First-principles data

DD-RSH-CAM run on α-As2Te3 (space group C2/m), Sb on Te's site, on the 4i site with 3 As neighbours at a mean 2.82 Å finished: nearest-neighbour distance dNN of Sb (neighbour: As), charge -1 = 2.67 Å, displacement of Sb from the lattice site in charge state -1 = 0.08 Å